Simulation summary

r²SCAN+D4 predicts that AlO3Si (P-31m, #162) has a ΔE_f of -2.98 eV atom⁻¹.
r2SCAN meta-GGA gives Va(Se)⁰ (site 1 of 4) in rubidium chromium tin selenide RbCrSnSe4 (Pm, #6) (28-atom supercell) an average nearest-neighbor outward relaxation at the defect site of 0.083 angstrom and a max. displacement of host atoms of 1.825 angstrom.
DFT (PBEsol) predicts that intermetallic CaMg5InGa (C2/c, #15) has a theoretical density of 3.087 g/cm3, a nearest-neighbor distance averaged over all atoms of 2.905 angstrom and a mean separation ⟨d⟩ between gallium and its 9 closest neighbors of 2.966 angstrom.
HSE06 hybrid DFT gives the (010) surface of In3GaPSb3 (Cm) (11.1 Å film) a calculated band gap of 1.24 eV.
HSE03 predicts that CN3Nb3Ti (11-20) (R3m, #160) (d_slab = 7.7 Å) has a calculated band gap of 0.00 eV.
r2SCAN meta-GGA gives Co(Li)⁰ in CoLiO4P (C2/c, #15) (42-atom supercell) an average nearest-neighbor outward relaxation at the defect site of 0.026 angstrom and a max. displacement of host atoms of 0.072 angstrom.
DFT (PBEsol) predicts that intermetallic BaIrGa2 (10-10) (P6_3/mmc, #194) (d_slab = 7.4 Å) has a specific surface energy of 1.04 J/m².
DFT (PBEsol) gives Sr(Na) in sodium uranium oxide Na2UO4 (Pbam, #55) (1-in-8 replacement) a net magnetic moment of the simulation cell (spin only) of 1 μB and a highest spin magnetic moment among all atomic sites of 0.208 μB.